Computed values

We ran LDA on a sheet of VS2 and found that its work function is 5.68 eV.

We ran PBE+U on LiCoSnO4 [Imma, #74] and found that its magnetic moment is 0.00 μB/atom.

We ran rev-vdW-DF2 on ZrPdSe4 [P2/m, #10] and found that its density of states within about 0.2 eV of the Fermi level is 0.307 states/eV per atom.

We ran PBEsol on NaLiNb2O6 [R3] and found that its lowest optical phonon at the zone centre (negative if imaginary) is 125.8 cm⁻¹, its mean electronic relative permittivity is 5.366, its long-wavelength refractive index (mean over directions) is 2.317 and its birefringence (extraordinary less ordinary index) is -0.058.